Formula, Theory, Remark, ω_max(Γ) [1/cm]
rocksalt TiN, GFN1-xTB (tight binding), without LO-TO splitting, 286